Relaxed structures from a DFT study of a neutral Al atom on Ge's site in Cl-covered Ge(110)

They can include metastable forms and reference structures, such as a clean host or a free molecule. Learned potentials proposed many of the starting structures, and made any amorphous part.

A slab (AlCl12Ge107H12, net moment 0.9 μB), relaxed in r2SCAN+rVV10 with the first 24 atoms held:
132
Lattice="12.0007 0 0 0 11.3144 0 0 0 32.5" pbc="T T F"
H 0 0.889 6
H 4 0.889 6
H 8.001 0.889 6
H 2 3.354 6
H 6 3.354 6
H 10.001 3.354 6
H 0 6.546 6
H 4 6.546 6
H 8.001 6.546 6
H 2 9.011 6
H 6 9.011 6
H 10.001 9.011 6
Ge 0 0 7.257
Ge 4 0 7.257
Ge 8.001 0 7.257
Ge 2 4.243 7.257
Ge 6 4.243 7.257
Ge 10.001 4.243 7.257
Ge 0 5.657 7.257
Ge 4 5.657 7.257
Ge 8.001 5.657 7.257
Ge 2 9.9 7.257
Ge 6 9.9 7.257
Ge 10.001 9.9 7.257
Ge 0 1.414 9.241
Ge 4 1.415 9.239
Ge 8 1.414 9.241
Ge 2 2.827 9.235
Ge 6.001 2.827 9.235
Ge 10.001 2.826 9.234
Ge 0 7.072 9.24
Ge 4 7.071 9.241
Ge 8.001 7.072 9.24
Ge 2 8.484 9.233
Ge 6 8.484 9.233
Ge 10.001 8.485 9.236
Ge 0 0.002 11.24
Ge 4 0.002 11.237
Ge 8 0.002 11.24
Ge 2 4.242 11.227
Ge 6.001 4.242 11.227
Ge 10.001 4.241 11.225
Ge -0.001 5.658 11.237
Ge 4 5.658 11.24
Ge 8.001 5.658 11.237
Ge 2.001 9.899 11.222
Ge 6 9.899 11.222
Ge 10.001 9.899 11.228
Ge 0.001 1.413 13.245
Ge 4 1.414 13.241
Ge 8 1.413 13.245
Ge 2 2.832 13.225
Ge 6.001 2.832 13.225
Ge 10.001 2.83 13.221
Ge -0.001 7.068 13.241
Ge 4 7.067 13.246
Ge 8.001 7.068 13.241
Ge 2 8.485 13.215
Ge 6 8.485 13.215
Ge 10.001 8.487 13.223
Ge 4 0.001 15.246
Ge 2 4.243 15.221
Ge 6.001 4.243 15.221
Ge 10.001 4.242 15.215
Ge 2 9.897 15.204
Ge 6.001 9.897 15.204
Ge 10.001 9.901 15.218
Ge 0.002 0.003 15.254
Ge 7.999 0.003 15.254
Ge 4 5.662 15.263
Ge 8.002 5.662 15.252
Ge 11.999 5.662 15.252
Ge 2.002 2.831 17.214
Ge 5.999 2.831 17.214
Ge 10.001 2.825 17.203
Ge 2.001 8.484 17.19
Ge 5.999 8.483 17.19
Ge 10 8.495 17.213
Ge 0.002 1.413 17.268
Ge 4 1.412 17.256
Ge 7.999 1.413 17.268
Ge 4 7.066 17.282
Ge 8.004 7.07 17.266
Ge 11.998 7.07 17.266
Ge 2.01 4.25 19.194
Ge 5.99 4.249 19.195
Ge 10.001 4.233 19.188
Ge 2 9.907 19.161
Ge 6.001 9.907 19.161
Ge 10 9.919 19.198
Ge 0.01 0.012 19.299
Ge 4 0.006 19.275
Ge 7.99 0.012 19.299
Ge 0 5.649 19.278
Ge 8 5.649 19.279
Ge 4 5.679 19.324
Ge 10.001 2.782 21.14
Ge 2.03 8.434 21.077
Ge 5.97 8.433 21.077
Ge 10 8.452 21.131
Ge 2.012 2.872 21.191
Ge 5.989 2.872 21.192
Ge 0.032 1.434 21.327
Ge 7.969 1.434 21.326
Ge 4 1.454 21.277
Ge 0.007 7.074 21.291
Ge 7.994 7.073 21.292
Ge 4 7.019 21.404
Ge 2.018 9.868 23.008
Ge 5.983 9.868 23.007
Ge 10 4.222 23.061
Ge 2.12 4.303 23.141
Ge 5.88 4.303 23.142
Ge 10.001 9.888 23.064
Ge 0.026 5.533 23.232
Ge 7.974 5.532 23.233
Ge 4 11.231 23.212
Ge 0.016 11.2 23.272
Ge 7.985 11.2 23.271
Al 4 5.84 23.659
Cl 2.135 8.462 24.647
Cl 5.866 8.461 24.647
Cl 1.868 2.865 24.735
Cl 6.132 2.868 24.738
Cl 10.001 2.888 24.746
Cl 9.999 8.611 24.784
Cl 4.001 0.397 25.309
Cl 8.034 6.071 25.321
Cl 11.967 6.073 25.319
Cl 0.008 0.313 25.382
Cl 7.992 0.314 25.381
Cl 3.999 5.958 25.758

A slab (AlCl12Ge107H12), relaxed in r2SCAN+rVV10 with the first 24 atoms held:
132
Lattice="12.0007 0 0 0 11.3144 0 0 0 32.5" pbc="T T F"
H 0 0.889 6
H 4 0.889 6
H 8.001 0.889 6
H 2 3.354 6
H 6 3.354 6
H 10.001 3.354 6
H 0 6.546 6
H 4 6.546 6
H 8.001 6.546 6
H 2 9.011 6
H 6 9.011 6
H 10.001 9.011 6
Ge 0 0 7.257
Ge 4 0 7.257
Ge 8.001 0 7.257
Ge 2 4.243 7.257
Ge 6 4.243 7.257
Ge 10.001 4.243 7.257
Ge 0 5.657 7.257
Ge 4 5.657 7.257
Ge 8.001 5.657 7.257
Ge 2 9.9 7.257
Ge 6 9.9 7.257
Ge 10.001 9.9 7.257
Ge -0.001 1.414 9.24
Ge 3.999 1.414 9.24
Ge 8 1.414 9.24
Ge 2.001 2.827 9.235
Ge 6.001 2.827 9.235
Ge 10.001 2.827 9.235
Ge -0.001 7.071 9.241
Ge 3.999 7.071 9.24
Ge 8 7.071 9.24
Ge 2.001 8.485 9.236
Ge 6 8.485 9.235
Ge 10.001 8.485 9.235
Ge 0.001 0.002 11.238
Ge 4.001 0.003 11.238
Ge 8.001 0.002 11.238
Ge 1.999 4.241 11.227
Ge 5.999 4.241 11.227
Ge 9.999 4.241 11.227
Ge 0.002 5.658 11.238
Ge 4.001 5.659 11.238
Ge 8.001 5.658 11.238
Ge 1.999 9.899 11.228
Ge 5.998 9.9 11.226
Ge 9.999 9.899 11.227
Ge 3.997 1.412 13.244
Ge 7.998 1.412 13.244
Ge 11.999 1.411 13.245
Ge 2.001 2.832 13.224
Ge 6.002 2.832 13.224
Ge 10.002 2.831 13.224
Ge -0.001 7.069 13.243
Ge 3.998 7.067 13.244
Ge 7.996 7.07 13.241
Ge 2.003 8.488 13.224
Ge 6 8.488 13.221
Ge 10.003 8.485 13.221
Ge 1.998 4.242 15.22
Ge 5.994 4.242 15.22
Ge 9.996 4.249 15.213
Ge 1.998 9.893 15.224
Ge 5.996 9.894 15.22
Ge 9.998 9.893 15.217
Ge 0.002 -0.001 15.252
Ge 4.002 0.002 15.251
Ge 0.004 5.664 15.255
Ge 4.002 5.668 15.258
Ge 8 5.665 15.252
Ge 8.005 11.312 15.251
Ge 1.997 2.825 17.206
Ge 6.009 2.822 17.205
Ge 10.002 2.84 17.202
Ge 2.01 8.484 17.219
Ge 5.995 8.484 17.213
Ge 10.003 8.488 17.213
Ge 3.995 1.41 17.264
Ge 8.003 1.412 17.259
Ge 11.986 1.416 17.26
Ge 3.995 7.045 17.292
Ge 7.993 7.069 17.269
Ge 11.998 7.07 17.271
Ge 2.01 4.245 19.181
Ge 5.98 4.241 19.179
Ge 9.996 4.248 19.19
Ge 1.977 9.91 19.198
Ge 6.006 9.907 19.194
Ge 9.994 9.908 19.196
Ge -0.001 0.018 19.282
Ge 8.004 0.015 19.285
Ge 0.012 5.655 19.288
Ge 4.007 5.668 19.335
Ge 7.995 5.653 19.285
Ge 4.001 11.31 19.277
Ge 10.002 2.81 21.146
Ge 2.003 8.47 21.132
Ge 6.007 8.464 21.126
Ge 10.005 8.453 21.138
Ge 2.008 2.828 21.151
Ge 5.995 2.83 21.155
Ge 0.001 1.433 21.312
Ge 3.996 1.43 21.283
Ge 7.986 1.432 21.312
Ge 0.001 7.097 21.294
Ge 7.992 7.094 21.291
Al 3.991 7.098 21.372
Ge 2.048 4.24 23.115
Ge 5.949 4.239 23.121
Ge 9.998 4.26 23.068
Ge 1.983 9.902 23.062
Ge 5.999 9.896 23.057
Ge 9.997 9.895 23.067
Ge 0.028 5.564 23.24
Ge 7.977 5.565 23.239
Ge 3.997 11.232 23.236
Ge 8.001 11.232 23.28
Ge 11.997 11.24 23.287
Ge 4.005 5.648 23.382
Cl 1.906 2.908 24.791
Cl 6.112 2.912 24.799
Cl 10 2.97 24.782
Cl 2.061 8.596 24.767
Cl 5.943 8.594 24.766
Cl 10.008 8.616 24.786
Cl 3.996 0.435 25.325
Cl 7.989 6.087 25.329
Cl 11.993 6.082 25.331
Cl 8.04 0.381 25.381
Cl 11.929 0.393 25.386
Cl 3.984 5.961 25.516

A slab (AlCl12Ge107H12), relaxed in r2SCAN+rVV10 with the first 24 atoms held:
132
Lattice="12.0007 0 0 0 11.3144 0 0 0 32.5" pbc="T T F"
H 0 0.889 6
H 4 0.889 6
H 8.001 0.889 6
H 2 3.354 6
H 6 3.354 6
H 10.001 3.354 6
H 0 6.546 6
H 4 6.546 6
H 8.001 6.546 6
H 2 9.011 6
H 6 9.011 6
H 10.001 9.011 6
Ge 0 0 7.257
Ge 4 0 7.257
Ge 8.001 0 7.257
Ge 2 4.243 7.257
Ge 6 4.243 7.257
Ge 10.001 4.243 7.257
Ge 0 5.657 7.257
Ge 4 5.657 7.257
Ge 8.001 5.657 7.257
Ge 2 9.9 7.257
Ge 6 9.9 7.257
Ge 10.001 9.9 7.257
Ge -0.001 1.414 9.24
Ge 4 1.413 9.241
Ge 8 1.414 9.24
Ge 2.001 2.827 9.235
Ge 6.002 2.827 9.236
Ge 10.001 2.828 9.236
Ge 0 7.072 9.24
Ge 4 7.072 9.237
Ge 7.999 7.072 9.24
Ge 2.001 8.486 9.235
Ge 6.001 8.486 9.235
Ge 10.001 8.485 9.236
Ge 0.001 0.003 11.239
Ge 4.002 0.003 11.24
Ge 8.003 0.003 11.24
Ge 2 4.24 11.226
Ge 5.998 4.24 11.228
Ge 9.999 4.245 11.226
Ge 0.004 5.659 11.238
Ge 4.002 5.66 11.232
Ge 8 5.66 11.238
Ge 1.998 9.899 11.228
Ge 6 9.899 11.228
Ge 9.999 9.898 11.229
Ge 3.998 1.414 13.245
Ge 8 1.417 13.243
Ge 11.996 1.419 13.24
Ge 2.004 2.835 13.228
Ge 6.002 2.836 13.231
Ge 10.003 2.838 13.223
Ge 0.001 7.065 13.245
Ge 3.998 7.064 13.236
Ge 7.996 7.066 13.245
Ge 2.005 8.488 13.224
Ge 6.002 8.487 13.224
Ge 10.005 8.48 13.22
Ge 8.015 -0.001 15.245
Ge 11.996 0.004 15.243
Ge 2.006 4.243 15.226
Ge 5.99 4.242 15.23
Ge 9.999 4.243 15.223
Ge 1.989 9.908 15.214
Ge 6.004 9.904 15.216
Ge 9.998 9.886 15.216
Ge 4.005 0.005 15.254
Ge 0.009 5.66 15.258
Ge 4.006 5.684 15.259
Ge 8.001 5.659 15.257
Ge 1.995 2.825 17.217
Ge 6.025 2.824 17.221
Ge 10.008 2.826 17.214
Ge 2.018 8.492 17.193
Ge 5.991 8.487 17.196
Ge 10.005 8.479 17.212
Ge 4.001 1.418 17.264
Ge 8.003 1.397 17.259
Ge 11.996 1.4 17.261
Ge 0.005 7.071 17.271
Ge 3.992 7.065 17.283
Ge 7.987 7.068 17.272
Ge 2.001 4.244 19.183
Ge 5.984 4.243 19.187
Ge 9.996 4.251 19.192
Ge 2.004 9.891 19.194
Ge 5.993 9.89 19.193
Ge 9.999 9.9 19.196
Ge 4.007 0.001 19.28
Ge 0.012 5.636 19.279
Ge 7.997 5.634 19.279
Al 4.006 5.665 19.314
Ge 0.012 11.31 19.288
Ge 8.003 11.309 19.289
Ge 1.999 2.813 21.133
Ge 6.023 2.812 21.136
Ge 10.007 2.805 21.145
Ge 10.007 8.455 21.146
Ge 2.02 8.475 21.17
Ge 5.988 8.47 21.165
Ge 0 1.421 21.308
Ge 4.004 1.439 21.286
Ge 8.002 1.416 21.312
Ge 0.01 7.083 21.284
Ge 3.995 7.074 21.336
Ge 7.988 7.083 21.281
Ge 2.023 4.251 23.073
Ge 5.983 4.252 23.075
Ge 10.002 4.253 23.072
Ge 1.997 9.921 23.092
Ge 6.005 9.915 23.089
Ge 10.004 9.887 23.086
Ge 0.015 5.575 23.24
Ge 7.995 5.578 23.24
Ge 4.005 5.626 23.313
Ge 8.016 11.232 23.278
Ge 11.995 11.241 23.279
Ge 4.006 11.254 23.25
Cl 1.982 2.964 24.79
Cl 6.034 2.972 24.796
Cl 10.003 2.995 24.809
Cl 2.041 8.639 24.811
Cl 5.971 8.635 24.809
Cl 10.017 8.629 24.821
Cl 4.001 0.449 25.342
Cl 0.01 6.09 25.33
Cl 7.991 6.095 25.33
Cl 8.024 0.433 25.367
Cl 11.963 0.437 25.368
Cl 3.994 6.041 25.427

A slab (AlCl12Ge107H12), relaxed in r2SCAN+rVV10 with the first 24 atoms held:
132
Lattice="12.0007 0 0 0 11.3144 0 0 0 32.5" pbc="T T F"
H 0 0.889 6
H 4 0.889 6
H 8.001 0.889 6
H 2 3.354 6
H 6 3.354 6
H 10.001 3.354 6
H 0 6.546 6
H 4 6.546 6
H 8.001 6.546 6
H 2 9.011 6
H 6 9.011 6
H 10.001 9.011 6
Ge 0 0 7.257
Ge 4 0 7.257
Ge 8.001 0 7.257
Ge 2 4.243 7.257
Ge 6 4.243 7.257
Ge 10.001 4.243 7.257
Ge 0 5.657 7.257
Ge 4 5.657 7.257
Ge 8.001 5.657 7.257
Ge 2 9.9 7.257
Ge 6 9.9 7.257
Ge 10.001 9.9 7.257
Ge 3.999 1.414 9.242
Ge 8 1.414 9.241
Ge 11.999 1.413 9.241
Ge 2 2.828 9.236
Ge 6.002 2.828 9.236
Ge 10.002 2.829 9.237
Ge 0.001 7.071 9.24
Ge 3.999 7.072 9.235
Ge 7.997 7.072 9.24
Ge 2.002 8.486 9.237
Ge 6 8.486 9.236
Ge 10.002 8.481 9.234
Ge 4.002 0.001 11.24
Ge 2 4.242 11.228
Ge 5.996 4.241 11.228
Ge 9.997 4.25 11.224
Ge 0.004 5.663 11.241
Ge 4.002 5.664 11.229
Ge 7.999 5.663 11.24
Ge 1.999 9.895 11.234
Ge 5.998 9.895 11.232
Ge 9.999 9.891 11.226
Ge 0 11.312 11.237
Ge 8.006 11.31 11.236
Ge 3.997 1.411 13.245
Ge 8.007 1.413 13.234
Ge 11.987 1.417 13.234
Ge 1.997 2.824 13.221
Ge 6.012 2.821 13.219
Ge 10.003 2.844 13.22
Ge 3.996 7.047 13.245
Ge 0.001 7.071 13.249
Ge 7.992 7.071 13.249
Ge 2.011 8.488 13.234
Ge 5.995 8.488 13.231
Ge 10.003 8.487 13.228
Ge -0.001 0.018 15.244
Ge 8.007 0.015 15.246
Ge 2.011 4.241 15.205
Ge 5.983 4.237 15.202
Ge 9.998 4.252 15.22
Ge 1.977 9.905 15.231
Ge 6.007 9.903 15.229
Ge 9.996 9.903 15.223
Ge 0.015 5.663 15.26
Ge 4.009 5.665 15.261
Ge 7.995 5.661 15.259
Ge 4.002 11.312 15.252
Ge 2.009 2.842 17.211
Ge 5.999 2.842 17.211
Ge 10.004 2.835 17.21
Ge 2.018 8.49 17.206
Ge 5.999 8.489 17.205
Ge 10.007 8.481 17.209
Ge 3.995 1.413 17.262
Ge 7.991 1.419 17.266
Ge 11.999 1.419 17.266
Ge 0.005 7.095 17.263
Al 3.994 7.063 17.281
Ge 7.989 7.092 17.263
Ge 2.012 4.244 19.21
Ge 5.982 4.24 19.214
Ge 9.997 4.254 19.192
Ge 1.979 9.907 19.177
Ge 6.006 9.905 19.178
Ge 9.995 9.906 19.189
Ge 0 0.013 19.293
Ge 8.006 0.01 19.29
Ge 0.014 5.659 19.271
Ge 4.008 5.665 19.304
Ge 7.995 5.657 19.272
Ge 4.001 11.308 19.277
Ge 2.009 8.468 21.136
Ge 5.996 8.467 21.138
Ge 10.003 8.464 21.142
Ge 1.995 2.804 21.157
Ge 6.013 2.801 21.161
Ge 10.002 2.82 21.154
Ge 3.998 1.427 21.286
Ge 8.007 1.423 21.31
Ge 11.989 1.428 21.31
Ge 0.002 7.084 21.286
Ge 3.997 7.067 21.317
Ge 7.993 7.084 21.286
Ge 2.005 4.249 23.089
Ge 5.993 4.249 23.091
Ge 9.998 4.259 23.085
Ge 2 9.901 23.072
Ge 5.997 9.901 23.073
Ge 10.001 9.891 23.083
Ge 4.001 11.239 23.244
Ge 0.006 5.586 23.253
Ge 4.001 5.596 23.297
Ge 7.996 5.587 23.254
Ge 8.006 11.226 23.263
Ge 11.999 11.23 23.262
Cl 1.981 2.984 24.821
Cl 6.026 2.987 24.825
Cl 10.002 2.987 24.812
Cl 2.024 8.631 24.801
Cl 5.979 8.631 24.803
Cl 10.007 8.628 24.815
Cl 3.996 0.444 25.332
Cl 0.003 6.096 25.344
Cl 7.988 6.1 25.345
Cl 8.002 0.426 25.352
Cl 11.99 0.427 25.352
Cl 3.995 6.065 25.398

A slab (AlCl12Ge107H12), relaxed in r2SCAN+rVV10 with the first 24 atoms held:
132
Lattice="12.0007 0 0 0 11.3144 0 0 0 32.5" pbc="T T F"
H 0 0.889 6
H 4 0.889 6
H 8.001 0.889 6
H 2 3.354 6
H 6 3.354 6
H 10.001 3.354 6
H 0 6.546 6
H 4 6.546 6
H 8.001 6.546 6
H 2 9.011 6
H 6 9.011 6
H 10.001 9.011 6
Ge 0 0 7.257
Ge 4 0 7.257
Ge 8.001 0 7.257
Ge 2 4.243 7.257
Ge 6 4.243 7.257
Ge 10.001 4.243 7.257
Ge 0 5.657 7.257
Ge 4 5.657 7.257
Ge 8.001 5.657 7.257
Ge 2 9.9 7.257
Ge 6 9.9 7.257
Ge 10.001 9.9 7.257
Ge 3.998 1.415 9.239
Ge 8.007 1.417 9.233
Ge 11.991 1.42 9.231
Ge 1.994 2.823 9.235
Ge 6.01 2.821 9.234
Ge 10.002 2.839 9.239
Ge 0.002 7.075 9.24
Ge 3.998 7.054 9.239
Ge 7.995 7.075 9.24
Ge 2.008 8.488 9.243
Ge 5.994 8.488 9.243
Ge 10.001 8.486 9.239
Ge 8.005 0.012 11.228
Ge 11.999 0.016 11.226
Ge 2.014 4.245 11.216
Ge 5.983 4.242 11.214
Ge 9.999 4.257 11.233
Ge 0.014 5.665 11.24
Ge 4.006 5.671 11.241
Ge 7.992 5.664 11.238
Ge 1.981 9.904 11.243
Ge 6.01 9.903 11.244
Ge 9.999 9.902 11.236
Ge 4 11.311 11.233
Ge 0 1.424 13.233
Ge 3.997 1.416 13.23
Ge 7.992 1.423 13.233
Ge 2.008 2.847 13.232
Ge 5.998 2.846 13.232
Ge 10.002 2.841 13.232
Ge 0.007 7.098 13.231
Al 3.997 7.07 13.242
Ge 7.99 7.096 13.232
Ge 2.016 8.495 13.233
Ge 5.997 8.495 13.235
Ge 10.004 8.484 13.234
Ge 4.001 -0.001 15.23
Ge 8.007 0.019 15.244
Ge 11.999 0.02 15.245
Ge 9.999 4.256 15.232
Ge 0.015 5.665 15.224
Ge 4.008 5.667 15.246
Ge 7.994 5.663 15.225
Ge 1.979 9.907 15.221
Ge 6.01 9.906 15.225
Ge 9.996 9.906 15.231
Ge 2.013 4.242 15.252
Ge 5.984 4.239 15.254
Ge 3.998 1.413 17.23
Ge 8.009 1.418 17.249
Ge 11.988 1.421 17.248
Ge 1.997 2.826 17.241
Ge 6.012 2.823 17.243
Ge 10.004 2.848 17.239
Ge 0.002 7.075 17.228
Ge 7.994 7.074 17.229
Ge 2.011 8.489 17.224
Ge 5.996 8.489 17.227
Ge 10.003 8.489 17.232
Ge 3.998 7.05 17.252
Ge 4.003 0 19.231
Ge 2 4.248 19.238
Ge 5.997 4.247 19.237
Ge 9.998 4.257 19.238
Ge 0.005 5.663 19.231
Ge 7.999 5.663 19.233
Ge 2 9.9 19.226
Ge 5.998 9.901 19.229
Ge 10 9.897 19.237
Ge 0.001 11.311 19.241
Ge 8.006 11.31 19.241
Ge 4.003 5.665 19.264
Ge 0 1.433 21.221
Ge 3.999 1.436 21.21
Ge 8 1.433 21.221
Ge 2.001 2.817 21.219
Ge 6.002 2.816 21.218
Ge 10.003 2.815 21.213
Ge 0.003 7.091 21.215
Ge 3.999 7.09 21.246
Ge 7.997 7.091 21.217
Ge 2.003 8.475 21.213
Ge 6 8.473 21.214
Ge 10.003 8.467 21.217
Ge 2 4.282 23.161
Ge 5.998 4.281 23.162
Ge 10 4.282 23.151
Ge 0.001 5.623 23.153
Ge 4.001 5.626 23.189
Ge 8 5.622 23.155
Ge 2.001 9.943 23.15
Ge 6 9.942 23.151
Ge 10 9.935 23.156
Ge -0.001 11.279 23.163
Ge 4.002 11.284 23.151
Ge 8.003 11.279 23.162
Cl 3.999 0.823 25.112
Cl 8.001 0.807 25.128
Cl 11.996 0.806 25.129
Cl 1.981 3.414 25.116
Cl 6.019 3.416 25.118
Cl 10.005 3.417 25.107
Cl 8.005 6.479 25.115
Cl 11.996 6.482 25.112
Cl 2.017 9.065 25.1
Cl 5.987 9.065 25.102
Cl 10 9.072 25.113
Cl 4 6.444 25.165

A slab (AlCl11Ge107H12), relaxed in r2SCAN+rVV10 with the first 24 atoms held:
131
Lattice="12.0007 0 0 0 11.3144 0 0 0 32.5" pbc="T T F"
H 0 0.889 6
H 4 0.889 6
H 8.001 0.889 6
H 2 3.354 6
H 6 3.354 6
H 10.001 3.354 6
H 0 6.546 6
H 4 6.546 6
H 8.001 6.546 6
H 2 9.011 6
H 6 9.011 6
H 10.001 9.011 6
Ge 0 0 7.257
Ge 4 0 7.257
Ge 8.001 0 7.257
Ge 2 4.243 7.257
Ge 6 4.243 7.257
Ge 10.001 4.243 7.257
Ge 0 5.657 7.257
Ge 4 5.657 7.257
Ge 8.001 5.657 7.257
Ge 2 9.9 7.257
Ge 6 9.9 7.257
Ge 10.001 9.9 7.257
Ge 4 1.417 9.238
Ge 8.002 1.414 9.239
Ge 11.999 1.414 9.239
Ge 1.998 2.826 9.238
Ge 6.002 2.826 9.237
Ge 10 2.826 9.233
Ge 0 7.071 9.24
Ge 4 7.071 9.234
Ge 8.001 7.071 9.24
Ge 2 8.482 9.23
Ge 6 8.482 9.23
Ge 10.001 8.484 9.24
Ge 4 0.005 11.235
Ge 8.002 0 11.236
Ge 11.999 0 11.235
Ge 1.998 4.237 11.234
Ge 6.002 4.236 11.233
Ge 10 4.239 11.223
Ge 4 5.648 11.221
Ge -0.001 5.654 11.235
Ge 8.001 5.653 11.234
Ge 2.001 9.903 11.213
Ge 5.999 9.903 11.213
Ge 10.001 9.898 11.237
Ge 4 1.414 13.243
Ge 8.003 1.408 13.241
Ge 11.998 1.409 13.24
Ge 1.995 2.827 13.238
Ge 6.004 2.826 13.238
Ge 10 2.827 13.219
Ge 0.001 7.069 13.234
Ge 4 7.065 13.209
Ge 7.999 7.07 13.232
Ge 2.001 8.48 13.194
Ge 5.998 8.481 13.195
Ge 10 8.481 13.236
Ge 1.995 4.245 15.237
Ge 6.005 4.244 15.237
Ge 10 4.253 15.203
Ge 4 5.652 15.206
Ge 8.003 5.667 15.242
Ge 11.997 5.666 15.244
Ge 1.998 9.89 15.182
Ge 6.002 9.891 15.183
Ge 10 9.885 15.244
Ge 3.999 11.305 15.241
Ge 8.002 11.301 15.242
Ge 11.998 11.3 15.24
Ge 3.999 1.419 17.243
Ge 8.009 1.414 17.238
Ge 11.992 1.415 17.235
Ge 1.991 2.819 17.232
Ge 6.008 2.818 17.232
Ge 10 2.824 17.177
Ge 4 7.058 17.199
Ge 1.996 8.471 17.161
Ge 6.002 8.472 17.161
Ge 8.01 7.059 17.267
Ge 11.99 7.057 17.272
Ge 10.001 8.501 17.272
Ge 1.981 9.951 19.091
Ge 6.016 9.954 19.092
Ge 1.998 4.204 19.247
Ge 6.002 4.203 19.245
Ge 9.998 4.165 19.204
Ge 3.999 5.597 19.161
Ge 3.998 0.023 19.263
Ge 7.988 0.048 19.281
Ge 0.013 0.052 19.278
Ge 8.015 5.605 19.26
Ge 11.984 5.604 19.269
Ge 10.002 9.946 19.273
Ge 1.986 8.4 20.924
Ge 6.01 8.397 20.92
Ge 3.997 7.06 21.072
Ge 9.998 2.696 21.175
Ge 10.002 8.454 21.216
Ge 0.102 1.433 21.341
Ge 4 1.443 21.305
Ge 8.019 7.036 21.256
Ge 11.982 7.032 21.271
Ge 7.899 1.418 21.353
Ge 2.063 2.943 21.358
Ge 5.943 2.933 21.353
Ge 2.043 9.738 22.906
Ge 5.94 9.73 22.904
Ge 9.998 4.183 23.054
Ge 0.004 5.511 23.238
Ge 7.995 5.518 23.217
Ge 10.003 9.889 23.195
Ge 3.994 11.133 23.181
Ge 2.213 4.526 23.293
Ge 5.795 4.515 23.279
Ge 0.07 11.145 23.259
Ge 7.922 11.123 23.28
Al 4.011 6.309 23.383
Cl 2.357 8.021 24.408
Cl 5.565 7.986 24.408
Cl 9.974 2.874 24.771
Cl 5.889 3.242 25.03
Cl 2.149 3.255 25.044
Cl 10.043 8.94 25.116
Cl 8.207 6.253 25.245
Cl 4.004 0.37 25.258
Cl 7.71 0.439 25.321
Cl 0.29 0.479 25.294
Cl 11.789 6.201 25.282
